Calculated properties

HSE06 run on ordered Hf₀.₅Zr₀.₅O₂ in #7, yttrium–hydrogen complex (Y_Hf–Hᵢ), ferroelectric orthorhombic phase with alternating (001) planes of Hf and Zr, q = +1, S = 1/2, near-C1 symmetry finished: integrated spin density summed over all H sites = 0.00 electrons, integrated spin density summed over all Hf sites = -0.01 electrons, integrated spin density summed over all O sites = 1.04 electrons, integrated spin density summed over all Y sites = 0.00 electrons, integrated spin density summed over all Zr sites = -0.03 electrons
PBEsol on HSE06 geometries run on polar orthorhombic hafnium oxide in #29, titanium–hydrogen complex (Ti_Hf–Hᵢ), q = 0, S = 1/2, approximately C1 symmetry (remark: the electron may be partly the host's own) finished: integrated spin density summed over all H sites = 0.01 electrons, integrated spin density summed over all Hf sites = 0.04 electrons, integrated spin density summed over all O sites = 0.10 electrons, integrated spin density summed over all Ti sites = 0.85 electrons